Computed values

Task: estimate the DFT-r2SCAN result for MgNiF4 (space group Cmmm).
Answer: heat of formation -3.04 eV per atom

Q: What does DFT-HSE06 give for InAlO2 (space group I-42d)?
A: The heat of formation is -2.06 eV per atom.

Q: What does DFT-r2SCAN give for LiAl3 (space group No. 139)?
A: The heat of formation is -0.07 eV per atom.

Q: What does rev-vdW-DF2 give for BiGeI (space group No. 166)?
A: The heat of formation is -0.04 eV per atom.

Task: estimate the DFT-r2SCAN result for KCu2VSe4 (space group Ama2).
Answer: heat of formation -0.82 eV per atom

Q: What does r2SCAN+rVV10 give for AgHgGaSe3 (space group No. 9)?
A: The heat of formation is -0.41 eV per atom.

Task: estimate the r2SCAN+rVV10 result for Na2Tl2SiSe4 (space group C2/c).
Answer: heat of formation -0.82 eV per atom

Q: What does DFT-r2SCAN give for Na2AuBi (space group No. 63)?
A: The heat of formation is -0.45 eV per atom.